Simulation summary

gas-phase reaction Mg(NEtMe)2 → Mg(NHMe)(NEtMe) + C2H4 | ωB97M-V//PBE0-D3(BJ) (remark: not checked against measurements) | reaction enthalpy at 298 K 85.2 kJ/mol | Gibbs energy of reaction at 298 K and 1 bar 31 kJ/mol | Gibbs energy of reaction at 500 K and 1 bar -6 kJ/mol | Gibbs energy of reaction at 700 K and 1 bar -43 kJ/mol
gas-phase addition of HI to WOCl4 to form W(OH)Cl4I | CCSD(T)//ωB97X-D3(BJ) (remark: not checked against measurements) | reaction enthalpy at 298 K 52.6 kJ/mol
gas-phase reaction SiMe3(OEt) + H2O → SiMe2(OH)(OEt) + CH4 | ωB97M(2)//PBE0-D3(BJ) | reaction enthalpy at 298 K -114.0 kJ/mol
gas-phase reaction MoCl4 → MoCl3 + Cl | CCSD(T)//PBE0-D3(BJ) | reaction enthalpy at 298 K 319.0 kJ/mol
the gas-phase reaction BMe2(tBu) → BHMe2 + Me2C=CH2 | r2SCAN-D4//PBE0-D3(BJ) (remark: not checked against measurements) | reaction enthalpy at 298 K 108.9 kJ/mol
silyl-transfer reaction SiH2Cl2 + SiH4 → SiH3SiH2Cl + HCl in the gas phase | PBE0-D3(BJ)//ωB97X-D3(BJ) (remark: not checked against measurements) | reaction enthalpy at 298 K 86.7 kJ/mol
abstraction reaction WCl6 + SiH3 → WCl5 + SiH3Cl in the gas phase | PBE0-D3(BJ)//ωB97X-D3(BJ) (remark: the same calculation in ωB97M-V missed its lab check on transition metals' reaction enthalpies; strong spin-orbit coupling is left out) | reaction enthalpy at 298 K -227.8 kJ/mol
protonolysis reaction CuCl(g) + HI(g) → CuI(g) + HCl(g) | ωB97M-V//ωB97X-D3(BJ) (remark: this method missed its lab check on transition metals' reaction enthalpies) | reaction enthalpy at 298 K -41.0 kJ/mol | Gibbs energy of reaction at 100 °C and 1 bar -40.5 kJ/mol | Gibbs energy of reaction at 200 °C and 1 bar -40.3 kJ/mol | Gibbs energy of reaction at 300 °C and 1 bar -40.2 kJ/mol | Gibbs energy of reaction at 400 °C and 1 bar -40.1 kJ/mol